First-principles data

At the PBEsol level, ZrO2:La (Pca2₁, 6.25% cation-site substitution, 1.56% of O sites vacant for charge balance) ((111) film, 0% biaxial strain, one Zr30La2O63 SQS) (remark: not checked against measurements) shows a unit-cell dimension a of 5.281 Å, a unit-cell edge b of 5.078 Å and a unit-cell parameter c of 5.122 Å.

According to r2SCAN, Zr5Sn3Si (space group P63/mcm) has a length of lattice vector a of 8.679 Å and a c-axis length of 5.875 Å.

At the PBEsol level, polar orthorhombic (Pca21) HfO2 with Al on 6.25% of the cation sites and Nb on 6.25% of the cation sites (stress-free, one quasi-random Hf28Al2Nb2O64 cell) (remark: not checked against measurements) shows a unit-cell dimension a of 5.230 Å, a unit-cell edge b of 4.980 Å and a unit-cell parameter c of 5.019 Å.

At the r2SCAN level, Y3Pt2Ga9 (space group Immm) (axes a < b < c) shows a length of lattice vector a of 4.183 Å, a unit-cell edge length b of 9.992 Å and a c-axis length of 12.246 Å.

At the r2SCAN+rVV10 level, Y-substituted Ga0.75Sc0.25N in the rocksalt structure (Y cation-site fraction 12.5%) (fully relaxed, single Ga30Sc12Y6N48 SQS) (remark: not checked against measurements) shows a unit-cell dimension a of 4.411 Å.

According to PBEsol, wurtzite-type AlN with gallium substituted on 8.33% and lanthanum on 8.33% of the cation sites (fully relaxed, single Al40Ga4La4N48 SQS) (remark: not checked against measurements) has a unit-cell dimension a of 3.187 Å and a unit-cell parameter c of 5.105 Å.

At the r2SCAN level, Hf0.5Zr0.5O2:Sc (Pca2₁, 12.5% cation-site substitution, 3.12% of O sites vacant for charge balance) ((111) film, -2% biaxial strain, one Hf14Zr14Sc4O62 SQS) (remark: not checked against measurements; the polar phase is strongly distorted) shows a unit-cell dimension a of 5.179 Å, a unit-cell edge b of 5.036 Å and a unit-cell parameter c of 5.078 Å.

At the r2SCAN+rVV10 level, a superlattice of alternating rutile TiO2 and SnO2 layers in the (110) orientation (1/3 cation-layer repeat, stress σ = 0, SG Pm, ideal rutile axes, a ≤ b) (remark: not checked against measurements) shows a length of lattice vector a of 4.722 Å, a cell parameter along the b axis of 4.722 Å, a c-axis length of 3.145 Å, a formula unit volume V_fu of 35.06 Å3 and a largest absolute difference between a cell angle and 90° of 0.5 degrees.

According to LDA, cubic rocksalt (B1) GaN doped with silicon on 18.8% of the cation sites, charge-balanced by vacancies on 6.25% of the cation sites (fully relaxed, single Ga36Si9N48 SQS) (remark: not checked against measurements) has a unit-cell dimension a of 4.136 Å.

At the r2SCAN level, wurtzite-type GaN with calcium substituted on 16.7% and titanium on 16.7% of the cation sites ((0001) film, +2% biaxial strain, one Ga32Ca8Ti8N48 SQS) (remark: not checked against measurements) shows a unit-cell dimension a of 3.373 Å and a unit-cell parameter c of 5.166 Å.

According to r2SCAN, wurtzite-type AlN with zinc substituted on 12.5% and zirconium on 12.5% of the cation sites (fully relaxed, single Al36Zn6Zr6N48 SQS) (remark: not checked against measurements) has a unit-cell dimension a of 3.202 Å and a unit-cell parameter c of 5.032 Å.

At the r2SCAN level, polar orthorhombic (Pca21) HfO2 with Pb on 3.12% of the cation sites and compensating vacancies on 1.56% of the O sites (stress-free, one quasi-random Hf31PbO63 cell) (remark: not checked against measurements) shows a unit-cell dimension a of 5.263 Å, a unit-cell edge b of 5.028 Å and a unit-cell parameter c of 5.077 Å.

According to r2SCAN+rVV10, wurtzite Al0.75Sc0.25N with Zn on 4.17% of the cation sites and Si on 4.17% of the cation sites (stress-free, one quasi-random Al32Sc12Si2Zn2N48 cell) (remark: not checked against measurements) has a unit-cell dimension a of 3.217 Å and a unit-cell parameter c of 5.005 Å.

At the r2SCAN level, polar orthorhombic (Pca21) HfO2 with Ba on 3.12% of the cation sites and compensating vacancies on 1.56% of the O sites ((111) film at -1% biaxial strain, one quasi-random Hf31BaO63 cell) (remark: not checked against measurements) shows a unit-cell dimension a of 5.244 Å, a unit-cell edge b of 5.015 Å and a unit-cell parameter c of 5.067 Å.

At the r2SCAN+rVV10 level, polar orthorhombic (Pca21) Hf0.5Zr0.5O2 with Gd on 6.25% of the cation sites and compensating vacancies on 1.56% of the O sites ((001) film at 0% biaxial strain, one quasi-random Hf15Zr15Gd2O63 cell) (remark: not checked against measurements) shows a unit-cell dimension a of 5.269 Å, a unit-cell edge b of 5.058 Å and a unit-cell parameter c of 5.095 Å.

According to PBEsol, (Mg, Hf)-codoped AlN in the rocksalt structure (4.17% and 4.17% of cation sites, respectively) (fully relaxed, single Al44Mg2Hf2N48 SQS) (remark: not checked against measurements) has a unit-cell dimension a of 4.087 Å.